[DD-RSH-CAM] rock salt MgO, P_O: nearest-neighbour P–O distance, charge state +7 = 1.52 Å, P dopant offset from the lattice site at q = +7 = 1.58 Å
[DD-RSH-CAM] Zn2SnO4 in P4122, P on Sn's site: nearest-neighbour P–O distance, charge state +1 = 1.69 Å, P dopant offset from the lattice site at q = +1 = 0.04 Å
[hybrid DFT (HSE06)] rhombohedral LaAlO3 in No. 167, P_i: nearest-neighbour P–O distance, charge state +5 = 1.51 Å, nearest-neighbour P–O distance, charge state +3 = 1.57 Å, nearest-neighbour P–O distance, charge state +1 = 1.73 Å, nearest-neighbour P–O distance, charge state -1 = 1.64 Å